Computed values

When the reaction O-H* + NiCp2 → O-Ni(C5H5)* + CpH (NiCp2 = bis(cyclopentadienyl)nickel) on methyl-functionalized amorphous SiO2 (model of SiOCH) with 2.8 Si-CH3/nm² and 1.4 OH/nm² (1.45 nm² periodic slab, gas held at 10 Pa) is calculated with transition-state theory on HSE06-D3(BJ)//r²SCAN+rVV10 (remark: r2SCAN+rVV10 missed its lab check on sticking probabilities; one patch of a glass that a learned potential made; the slab may have a lower form), the Arrhenius activation energy E_a with the adsorbed state as initial state, T = 250 °C is 0.76 eV, the lg(k/s⁻¹) for the reaction starting from the adsorbed state, 250 °C is 4.7, the decadic logarithm of the reverse reaction rate constant, k in s⁻¹, at 250 °C is 8.9 and the decadic logarithm of the reaction probability per incident molecule at 250 °C is -6.2.
When the reaction Ru(tmm)(CO)3 → Ru(tmm)(CO)2* + CO (Ru(tmm)(CO)3 = tricarbonyl(trimethylenemethane)ruthenium) on amorphous HfO2 with 6.7 F per nm² (1.19 nm² cell) is calculated with r²SCAN+rVV10 (remark: not checked against measurements; one patch of a glass that a learned potential made; the slab has a lower form), the ΔE, separated reactants → adsorbed products is 0.54 eV, the ΔE_rxn (separated reactants → separated products) is 0.81 eV and the ΔE_des (gaseous product) is 0.27 eV.
We ran optB88-vdW//r²SCAN+rVV10 on the reaction [C4H9S]* + TiI4 → I* + [C4H9S]TiI3 at a full inhibitor layer of butanethiol (bound by BuSH → C4H9S* + ½ H2; 5.6 per nm²) on bare TiN(100) (1.78 nm² cell) (remark: not checked against measurements; its electronic state is in doubt; the reference layer relaxed to a lower form; the top may be a constrained point on the way into the layer) and found that its E_TS relative to the separated reactants is 3.41 eV.